First-principles data

At the HSE06 level, monoclinic Ni2VPO7 in Cm shows a unit-cell edge length a of 6.297 angstrom, a unit-cell edge length b of 8.401 angstrom, a lattice constant c of 4.717 angstrom, a ρ_calc of 4.238 g cm⁻³, a mean NN distance of 1.675 angstrom and a ∠(a, c) of the conventional cell of 102.2 degrees.

According to r2SCAN, rhombohedral La3FeBi in R3m (-2% biaxial strain in the (0001) plane) has a unit-cell edge length a of 7.279 angstrom, a lattice constant c of 9.331 angstrom, a ρ_calc of 7.930 g cm⁻³, a mean NN distance of 2.678 angstrom, a shortest center-to-vertex distance in the Bi coordination polyhedron of 3.640 angstrom and a largest Bi–ligand distance in the first coordination shell of 3.793 angstrom.

According to HSE06, MgBi4O8 in P-1 (+2% biaxial strain in the (001) plane) has a unit-cell edge length a of 6.398 angstrom, a unit-cell edge length b of 6.372 angstrom, a lattice constant c of 6.443 angstrom, a ρ_calc of 8.058 g cm⁻³, a mean NN distance of 2.148 angstrom and a shortest center-to-vertex distance in the O coordination polyhedron of 2.089 angstrom.

According to HSE06, tetragonal ordered Si0.5Ge0.1Sn0.4 in I-4m2 has a unit-cell edge length a of 4.186 angstrom, a lattice constant c of 29.59 angstrom, a ρ_calc of 4.406 g cm⁻³, a mean NN distance of 2.552 angstrom, a shortest center-to-vertex distance in the Si coordination polyhedron of 2.475 angstrom and a largest Si–ligand distance in the first coordination shell of 2.589 angstrom.

In experiments on Ba2MnTeO6 (Fm-3m), a = 8.19 Å (cubic ordered perovskite). At the HSE06 level, cubic Ba2MnTeO6 in Fm-3m (remark: not the ground state) shows a unit-cell edge length a of 8.220 angstrom, a ρ_calc of 6.616 g cm⁻³ and a mean NN distance of 2.150 angstrom.

At the r2SCAN+D3(BJ) level, triclinic AuTeH in P-1 shows a unit-cell edge length a of 4.037 angstrom, a unit-cell edge length b of 6.471 angstrom, a lattice constant c of 6.561 angstrom, a ρ_calc of 7.502 g cm⁻³ and a mean NN distance of 1.982 angstrom.

Measurements on unstrained Ti3Pd5 (tetragonal tP8, P4/mmm) find a = 3.263, c = 11.436 Å. According to r2SCAN, tetragonal Ti3Pd5 in P4/mmm (-1.5% biaxial strain in the (001) plane) has a unit-cell edge length a of 3.227 angstrom, a lattice constant c of 11.64 angstrom, a ρ_calc of 9.257 g cm⁻³, a mean NN distance of 2.642 angstrom, a shortest center-to-vertex distance in the Pd coordination polyhedron of 2.591 angstrom and a largest Pd–ligand distance in the first coordination shell of 3.227 angstrom.

At the HSE06 level, orthorhombic ordered BaSe0.75Te0.25 in Pmmm shows a unit-cell edge length a of 4.757 angstrom, a unit-cell edge length b of 6.758 angstrom, a lattice constant c of 9.542 angstrom, a ρ_calc of 4.947 g cm⁻³, a mean NN distance of 3.332 angstrom and an average distance from Se to its 6 nearest neighbors of 3.354 angstrom.

At the r2SCAN level, Sc3AlN4 in I4/mmm (at 10 GPa) shows a unit-cell edge length a of 4.375 angstrom, a lattice constant c of 8.635 angstrom, a ρ_calc of 4.377 g cm⁻³, a mean NN distance of 2.124 angstrom, a shortest center-to-vertex distance in the N coordination polyhedron of 2.056 angstrom and a largest N–ligand distance in the first coordination shell of 2.262 angstrom.

At the r2SCAN level, tetragonal ordered CdS0.25Se0.25Te0.5 in P-42m shows a unit-cell edge length a of 6.294 angstrom, a lattice constant c of 6.254 angstrom, a ρ_calc of 5.468 g cm⁻³, a mean NN distance of 2.657 angstrom and an average distance from Cd to its 4 nearest neighbors of 2.723 angstrom.

According to HSE06+D3, cubic methane in I-43m (at 1 GPa) (remark: doubtful: two programs disagree under rVV10) has a unit-cell edge length a of 4.309 angstrom and a volumetric strain of -14.83 %.

At the r2SCAN level, hexagonal Mg5ZnO6 in P-6m2 (-1% biaxial strain in the (11-20) plane) shows a unit-cell edge length a of 3.462 angstrom, a lattice constant c of 12.49 angstrom, a ρ_calc of 3.586 g cm⁻³, a mean NN distance of 2.009 angstrom, a shortest center-to-vertex distance in the Mg coordination polyhedron of 2.008 angstrom and a largest Mg–ligand distance in the first coordination shell of 2.090 angstrom.

According to r2SCAN, trigonal GaAlNP in P3m1 has a unit-cell edge length a of 3.501 angstrom, a lattice constant c of 11.46 angstrom, a ρ_calc of 3.869 g cm⁻³, a mean NN distance of 2.044 angstrom, a shortest center-to-vertex distance in the Ga coordination polyhedron of 2.096 angstrom and a largest Ga–ligand distance in the first coordination shell of 2.356 angstrom.

According to PBEsol, tetragonal SrLa2Ag in P4mm has a unit-cell edge length a of 3.766 angstrom, a lattice constant c of 9.233 angstrom, a ρ_calc of 6.001 g cm⁻³ and a mean NN distance of 3.325 angstrom.

As measured, NaSbTe2 (cubic, Fm-3m) has a density of 5.24 g/cm³ (X-ray density, metastable, quenched). At the r2SCAN level, rhombohedral NaSbTe2 in R3m shows a unit-cell edge length a of 4.369 angstrom, a lattice constant c of 23.45 angstrom, a ρ_calc of 5.138 g cm⁻³ and a mean NN distance of 3.135 angstrom.

According to PBEsol, monoclinic NiCuAl2 in Cm has a unit-cell edge length a of 8.815 angstrom, a unit-cell edge length b of 2.880 angstrom, a lattice constant c of 4.134 angstrom, a ρ_calc of 5.888 g cm⁻³, a mean NN distance of 2.481 angstrom and a ∠(a, c) of the conventional cell of 108.7 degrees.